First-principles data

| Formula | System | Functional | Remark | Apparent activation energy relative to the gas-phase reactant [eV] |
|---|---|---|---|---|
| the reaction O2* → 2 O* on Ir(111) precovered with 1.2 (MeCp) per nm² | 1.61 nm² cell | r2SCAN+rVV10//rev-vdW-DF2 | the same calculation in rev-vdW-DF2 missed its lab check on clean surfaces' barriers; any barrier to entering the layer is left out | -1.52 |
| the reaction H2O* → OH* + H* on Si-terminated tetragonal MoSi2(112) precovered with 7.3 O per nm² | 1.24 nm² cell | RPBE//rev-vdW-DF2 | the layer has a lower arrangement that the search missed; the barrier may be too high, as the path starts above the reactants' lowest state; the surface itself rearranges; counts from the reactant's rearranged layer; the top may be too high, as its layer is in a higher form than the reactant's; may include a further rebuilding of the surface; any barrier to entering the layer is left out | 0.54 |
| SiCl3N(CH3)2(ads) → SiCl2N(CH3)2(ads) + Cl(ads) on Si-terminated NiSi2(111) | - | RPBE//rev-vdW-DF2 | - | 1.61 |
| NH3* decomposition to NH2* and H* on the (0001) face of ruthenium carrying 1.9 acetylacetonate groups per square nanometer | 1.59 nm² cell, acac: acetylacetonate | rev-vdW-DF2 | this method missed its lab check on clean surfaces' barriers; the barrier may be too high, as the path starts above the reactants' lowest state; any barrier to entering the layer is left out | 0.15 |